{"compound": "CHf3O8", "space_group": "R3m", "method": "DFT-PBEsol", "remark": "doubtful", "hole mass (harmonic mean over directions) [m_e]": 2.098}
{"compound": "matlockite-type SrFBr", "space_group": "P4/nmm", "system": "+3.6% shear deformation between [001] and [110]", "method": "DFT (LDA)", "hole mass (harmonic mean over directions) [m_e]": 1.105, "energy relative to the unstrained cell [meV/atom]": 2.702, "shear stress [GPa]": 1.192}
{"compound": "ordered Ba0.5Ca0.5TiO3", "space_group": "P4/mmm", "system": "+1.5% (001) biaxial strain", "method": "DFT-PBE", "remark": "doubtful", "hole mass (harmonic mean over directions) [m_e]": 1.181}
{"compound": "HfSi7C8", "space_group": "Pm", "method": "DFT-r2SCAN", "remark": "doubtful", "hole mass (harmonic mean over directions) [m_e]": 2.014}
{"compound": "SrGeCO", "space_group": "P3m1", "method": "DFT (LDA)", "hole mass (harmonic mean over directions) [m_e]": 1.742}
{"compound": "aluminum sulfide", "space_group": "Cc", "system": "constrained to the Ga2S3 lattice", "method": "rev-vdW-DF2", "hole mass (harmonic mean over directions) [m_e]": 1.438}
{"compound": "ordered In0.5Ga0.375Sc0.125N", "space_group": "Pm", "method": "DFT (LDA)", "hole mass (harmonic mean over directions) [m_e]": 0.287}
{"compound": "silver metasilicate", "space_group": "Cmcm", "method": "DFT-PBE", "hole mass (harmonic mean over directions) [m_e]": 1.162}
{"compound": "PbSb2Nb2O9", "space_group": "I4/mmm", "method": "DFT (LDA)", "hole mass (harmonic mean over directions) [m_e]": 0.776}
{"compound": "strontium peroxide", "space_group": "I4/mmm", "system": "constrained to the BaO2 lattice", "method": "DFT-r2SCAN", "hole mass (harmonic mean over directions) [m_e]": 2.304}
{"compound": "wurtzite boron phosphide", "space_group": "P63mc", "system": "+0.5% (0001) biaxial strain", "method": "DFT-PBE", "hole mass (harmonic mean over directions) [m_e]": 0.362, "energy relative to the unstrained cell [meV/atom]": 0.617, "mean in-plane stress, positive in tension [GPa]": 2.243}
{"compound": "Bi2Sb2Se3Te3", "space_group": "R3m", "method": "PBE+D3(BJ)", "remark": "doubtful: the gap is so narrow that the bands may be inverted", "hole mass (harmonic mean over directions) [m_e]": 0.115}